compound; symmetry; system; theory; remark; result
O3-NaScO2; No. 166; -; Boltzmann equation in r²SCAN; -; "wave-like tunneling fraction of the lattice thermal conductivity at 300 K from the Boltzmann transport equation with r2SCAN 1.68 %; highest-to-lowest directional ratio of lattice thermal conductivity κ_l at 300 K obtained by solving the BTE with r2SCAN force constants 2.22; lattice thermal conductivity along the least conductive direction at 300 K (BTE, r2SCAN) 6.93 W/m·K; mean relative spectral width of the phonon modes at 300 K from Boltzmann transport theory at the r²SCAN level 1.67 %; isotropic average of the lattice thermal conductivity at 300 K at the r2SCAN level 12.6 W/m·K"
AgAl5S8; No. 81; -; r²SCAN; -; hardening of the highest Raman-active phonon for 1% linear compression 7.85 1/cm
PdPtSi2; No. 11; -; r²SCAN; -; volume per atom 14.9 Å³/atom
Ta3S2; No. 39; -; r²SCAN; -; "light transmittance τ_v of a layer of thickness 200 nm under daylight illumination 0.00 %; −ε′/ε″ (555 nm) 0.00; reflectivity R(λ = 555 nm) 50 %; reflectance contrast between polarisations at 555 nm 5 points"
Na2ZnIn3; Cm; (20-1) surface; r²SCAN; -; surface energy 0.38 J/m2
MnTaO4; P-1; (111) surface; r²SCAN; -; ionisation energy 6.31 eV
Ca2Au6Si; Fm-3m; (111) surface; r²SCAN; -; surface energy 0.66 J/m2
CuGaSeS; Cc; (010) surface; r²SCAN; -; surface energy 0.46 J/m2
CuMnInSe3; No. 8; -; an independent-particle absorption spectrum (r²SCAN+rVV10, shifted to HSE06's gap); -; "theoretical maximum solar cell efficiency for a film 30 nm thick 10.37 %; computed offset of the absorption edge above E_g 0.13 eV; double refraction for 589 nm light 0.082; refractive index at 589 nm 3.14"
Sc5Sb4Se; No. 71; -; r²SCAN+rVV10; -; enthalpy of formation -1.27 eV per atom
MgSiAsP; No. 24; -; AMSET without the carriers' screening of phonons (r²SCAN's bands fitted to HSE06's, with spin-orbit coupling); -; "electron mobility at 600 K (AMSET) 106 cm²/(V s); maximum n-type power factor at 600 K (AMSET) 16.8 μW/(cm K²); n-type Seebeck coefficient S (10¹⁹ cm⁻³, 600 K, AMSET) -266 uV/K; peak n-type ZT at 600 K with an assumed lattice thermal conductivity 0.46; electron mobility μ_e at 600 K along the second-highest-mobility axis (AMSET) 106 cm²/(V s); electron POP scattering rate at 600 K (undoped crystal) 43.1 per ps"
Fe2TiSi; No. 225; -; r²SCAN+rVV10; -; "mass per unit volume 6.97 g/cm³; energy relative to competing phases -50 meV per atom; cohesive energy 5.45 eV per atom"
Cu2Al2TeS3; C2; -; r²SCAN; -; bulk modulus K 77 GPa
Y2W2C3; No. 12; -; r²SCAN; -; "G-modulus 117 GPa; tensile modulus 288 GPa"
CuPdS2; No. 53; -; Boltzmann equation in r²SCAN; -; "wave-like tunneling fraction of the lattice thermal conductivity at 300 K from the Boltzmann transport equation with r2SCAN 1.03 %; mean relative spectral width of the phonon modes at 300 K from Boltzmann transport theory at the r²SCAN level 0.83 %"
ordered Hg0.2Cd0.8O; No. 87; -; r²SCAN+rVV10, for the best-conducting or the mean polarisation; -; photon energy at which the imaginary part of the interband dielectric function reaches 1 (highest-conductivity polarization or polarization average) 0.47 eV
NbMoB2; No. 38; -; r²SCAN; -; "G-modulus 202 GPa; tensile modulus 494 GPa"
RaY2F8; No. 12; -; r²SCAN; -; "mass per unit volume 5.80 g/cm³; energy relative to competing phases -19 meV per atom; cohesive energy 5.91 eV per atom"
In6Se7; No. 11; -; r²SCAN; -; "G-modulus 19 GPa; tensile modulus 50 GPa"
CaCN2; No. 166; -; fully quasi-harmonic phonons in HSE06 (with r²SCAN's k-mesh correction); -; α_V/3 (300 K, full QHA, HSE06) 10.8 10⁻⁶/K
kotulskite (PdTe); No. 194; wavelength: 800, thickness: 10; PBEsol, for the best-conducting or the mean polarisation; above a zero of ε1 at 3.08 eV that is too damped to count; lowest plasmon energy (best-conducting or mean polarization) 10.53 eV
(041) Ca2GaN surface; No. 63; -; r²SCAN; -; surface energy 0.84 J/m2
(211) Sc2AlSi2 surface; No. 127; -; r²SCAN+rVV10; -; surface energy 1.55 J/m2
Ti4CN3; I4/mmm; -; r²SCAN; -; "G-modulus 210 GPa; tensile modulus 507 GPa"